{"compound": "slab model of the monoclinic HfO2 (010) surface (P21/c, free-standing, 6 cation layers)", "system": "2 HF adsorbed on each surface per 26 Å² cell", "method": "HSE06 on r2SCAN+rVV10 geometries", "remark": "not checked against measurements; sensitive to the arrangement of H; the k-mesh can miss a band edge", "electron affinity (from the bulk band edge, mean of both faces) [eV]": 2.68}
{"compound": "slab model of the monoclinic ZrO2 (111) surface (P21/c, free-standing, 5 cation layers)", "system": "49 Å² surface cell with 1 O chemisorbed on each side of the slab in a peroxide configuration", "method": "r2SCAN+rVV10", "remark": "not checked against measurements; the k-mesh can miss a band edge", "electron affinity (from the bulk band edge, mean of both faces) [eV]": 3.30}
{"compound": "isolated slab with 6 metal-atom layers built from bulk antipolar Pbca Hf0.5Zr0.5O2 in the (010) orientation", "system": "indexed on a 10.0 × 5.2 × 5.1 Å cell, Hf and Zr in alternate planes, in-plane lattice relaxed, with areas as cut, bare", "method": "one-shot HSE06 on r2SCAN+rVV10 orbitals and geometries", "remark": "not checked against measurements; the k-mesh can miss a band edge", "electron affinity (from the bulk band edge, face with the higher vacuum level) [eV]": 4.16, "electron affinity (from the bulk band edge, face with the lower vacuum level) [eV]": 3.33}
{"compound": "free-standing (100)-cut slab of Pbca TiO2 (brookite) containing 6 layers of metal atoms", "system": "O exchanged for NH on both surfaces at 1 per 28 Å² each, indexed to lattice parameters 9.2, 5.4 and 5.1 Å", "method": "r2SCAN+rVV10", "remark": "not checked against measurements; sensitive to the arrangement of H; the k-mesh can miss a band edge", "electron affinity (from the bulk band edge, mean of both faces) [eV]": 4.24}